First-principles data

Ti6NO2 (No. 162); r2SCAN; formation energy per atom -1.80 eV per atom
YCuIn (No. 189); optB88-vdW (remark: doubtful: it includes the strain energy of another functional's geometry); formation energy per atom -0.44 eV per atom
NbAuAl (No. 187); LDA (remark: doubtful: it includes the strain energy of another functional's geometry); formation energy per atom -0.29 eV per atom
Hf2ZrC2N (No. 156); HSE06 (remark: doubtful: it includes the strain energy of another functional's geometry); formation energy per atom -1.37 eV per atom
Sc6RuCo (No. 139); HSE06 (remark: doubtful: it includes the strain energy of another functional's geometry); formation energy per atom -0.32 eV per atom
Ti4Co3Pd (No. 166); PBEsol; formation energy per atom -0.40 eV per atom
Mg2Pd2Ga3 (No. 12); PBEsol; formation energy per atom -0.56 eV per atom
Rb2In2As2O (C2/m); HSE06 (remark: doubtful: it includes the strain energy of another functional's geometry); formation energy per atom -0.82 eV per atom
Zr3NbTi2Ge4 (No. 38); SevenNet-0 (machine-learned potential); formation energy per atom -0.73 eV per atom
Cd2V2O7 (cadmium pyrovanadate) (No. 12); HSE06; formation energy per atom -2.04 eV per atom
Ba2MgAgAl4 (No. 12); BEEF-vdW; formation energy per atom -0.12 eV per atom
La3Ir (No. 62); r²SCAN+D3(BJ); formation energy per atom -0.51 eV per atom
Mn4FeNi5 (No. 10); r2SCAN (remark: doubtful: it includes the strain energy of another functional's geometry); formation energy per atom 0.20 eV per atom
Sn2GeS3, two-dimensional structure; r2SCAN; formation energy per atom -0.35 eV per atom
Zr5Zn (No. 123); SG4 (remark: doubtful: it includes the strain energy of another functional's geometry); formation energy per atom -0.07 eV per atom
In6AlN7 (R3m); HSE06; formation energy per atom -0.08 eV per atom